| crystal | space group | theory | remark | result |
|---|---|---|---|---|
| BaCs2SiO4 | C2/m, No. 12 | DFT (r2SCAN) | - | rigidity modulus 16 GPa; elastic modulus 43 GPa |
| Cs3SbO4 | Pmmn, No. 59 | DFT (r2SCAN) | - | cell volume per atom 25.5 Å^3/atom |
| Pt5SrGe2(110) slab | Immm, No. 71 | DFT (r2SCAN) | - | electron work function 3.88 eV |
| TcTi11Pb12O35F | Fmm2, No. 42 | HSEsol | the magnetic order is undecided | largest site-resolved magnetic moment 2.20 μB; magnetization 0.06 T |